DFT results

Within PBEsol, a thin (010)-oriented layer of Fe2PVO7 (about 8 Å thick ({11-20} on the underlying hexagonal axes)) is found to have a largest spin moment on one atom of 3.373 μB. Within r2SCAN-L, the lanthanum yttrium silver oxide La3YAg4O4 [I4mm] is found to have a density of states within about 0.4 eV of the Fermi level of 0.223 states/eV per atom. Within HSE06, a neutral Co vacancy in MoCoGa [I4mm] (27-atom cell, from the pure elements) (remark: doubtful: it includes the strain energy of another functional's geometry) is found to have a formation energy of 0.78 eV. A sheet of ScSb3Se4Te2 [Pm] (1 layer) was studied in LDA, where its calculated band gap equals 0.82 eV. A (110) slab of Y-Rh-Pd-In compound YRhPdIn [F-43m] (9.4 Å film) was studied in r2SCAN, where its work function equals 3.64 eV. Within TM, a neutral Pd vacancy in Pd2NiTe6 [P-31m] (27-atom cell) is found to have a density of states within about 0.4 eV of the Fermi level of 0.522 states/eV per atom. In on the Cd site (site 3 of 3) in magnesium cadmium telluride MgCd7Te8 [I-42m] (1 in 14) was studied in WC (remark: doubtful: it includes the strain energy of another functional's geometry), where its substitution energy equals 0.55 eV. the barium magnesium tin antimonide Ba2Mg4Sn3Sb [P-4m2] was studied in r2SCAN+SOC (remark: doubtful), where its density of states within about 0.4 eV of the Fermi level equals 0.210 states/eV per atom. Within r2SCAN+SOC, the (101) surface of Ta5W4Al [P4/mmm] (9.6 Å film) (remark: doubtful: it includes the strain energy of another functional's geometry) is found to have a surface energy of 3.42 J/m2. Ta2Sn3SSe9 [P3m1] was studied in HSE06+D3(BJ), where its density of states within about 0.4 eV of the Fermi level equals 0.222 states/eV per atom. Within HISS+SOC, a (100) slab of cesium actinium fluoride CsAc2F7 [Cmmm] (11.6 Å film) is found to have a calculated smallest direct gap of 8.094 eV. Hf on the Sc site in Sc-Ru-Ni-Zn compound ScRuNiZn [F-43m] (1 in 8) was studied in mBEEF, where its density of states within about 0.4 eV of the Fermi level equals 0.573 states/eV per atom. Cu substituting for Ni (site 1 of 2) in Ni4ZnO8 [R-3m] (1 in 8) was studied in r2SCAN+rVV10 (remark: not the ground state; doubtful), where its density of states within about 0.4 eV of the Fermi level equals 0.387 states/eV per atom, its spin polarisation near the Fermi level equals 33.61 %, its net spin moment of the cell equals 0.868 μB and its largest spin moment on one atom equals 1.641 μB. the Ir-Co compound Ir4Co [R-3m] was studied in PBEsol, where its calculated band gap equals 0.00 eV. IrCoPbO6 [P-31m] was studied in PBEsol+DMFT, where its largest lasting moment of a d shell in the paramagnet equals 0.055 μB and its largest instantaneous moment of a d shell equals 1.161 μB. Au substituting for Pt (next to 5 Ag and 3 Pt) in Sr2Pt5Ag5 [Pmmm] (1 in 10) was studied in LDA (remark: doubtful: it includes the strain energy of another functional's geometry), where its substitution energy equals -0.02 eV. Within LDA, the (100) surface of Rb2HgGeSe4 [I-4] (7.7 Å film) is found to have an electron affinity of 3.92 eV. the Ag-Cu compound Ag4Cu [P4/mmm] was studied in r2SCAN, where its volume equals 16.1 Å³/atom. A neutral Ge interstitial in zirconium tantalum germanide Zr5TaGe4 [P4/m] (30-atom cell) was studied in mTASK, where its density of states within about 0.4 eV of the Fermi level equals 0.431 states/eV per atom. Within HSE06, a neutral missing Zr atom (12-fold site) in Zr-Fe-Zn compound Zr6FeZn [C2/m] (32-atom cell) (remark: doubtful: the cells may be in different spin or electronic states, so their differences needn't come from the stated change) is found to have a density of states within about 0.4 eV of the Fermi level of 0.762 states/eV per atom, a spin polarisation near the Fermi level of -3.92 %, a net spin moment of the cell of 5.524 μB and a largest spin moment on one atom of 2.957 μB. Within PBEsol, a (110) slab of vanadium manganese arsenide VMn2As [Fm-3m] (4.0 Å film) (remark: doubtful) is found to have a work function of 4.42 eV. Mn substituting for Si in beta-ZrSi [Cmcm] (1 in 12) was studied in SevenNet-0 (machine-learned potential), where its substitution energy equals 1.51 eV. A neutral P vacancy in Na2Li2SrP2 [R-3m] (49-atom cell, from the pure elements) was studied in r2SCAN+rVV10, where its formation energy equals 4.17 eV. Within HSE06, As on the Sb site in sodium gold antimonide Na2AuSb [Cmcm] (1 in 8) (remark: doubtful: it includes the strain energy of another functional's geometry) is found to have a substitution energy of -0.06 eV. Neutral antisite K on the Sr sublattice in KSrBrI2 [Cmcm] (30-atom cell) was studied in r2SCAN, where its mean outward shift of the defect site's first shell of neighbours equals 0.204 Å and its largest shift of a host atom equals 0.246 Å. A (101) slab of rhodium silicide Rh3Si [I4/mcm] (8.6 Å film) was studied in HSE06 (remark: doubtful: it includes the strain energy of another functional's geometry), where its surface energy equals 2.09 J/m2. Mg2LaCo9 [R-3m] was studied in r2SCAN, where its density of states within about 0.4 eV of the Fermi level equals 0.937 states/eV per atom, its spin polarisation near the Fermi level equals -69.10 % and its largest spin moment on one atom equals 1.718 μB. A sheet of TaSn2S4Se2 was studied in PBEsol, where its work function equals 5.38 eV. In3Ga3P2SbAs3 [P1] was studied in r2SCAN, where its mean distance from As to its 4 nearest neighbours equals 2.552 Å. A (10-10) film of Zr3Ir2PdAl3 (about 12 Å thick (on the ordered crystal's own axes)) was studied in r2SCAN, where its work function equals 3.98 eV. Within r2SCAN+SOC, MgLaSn [P63/mmc] is found to have a density of states within about 0.4 eV of the Fermi level of 0.511 states/eV per atom. the zinc hafnium oxide ZnHfO3 [R-3] was studied in LDA, where its mean electron effective mass equals 0.41 m_e.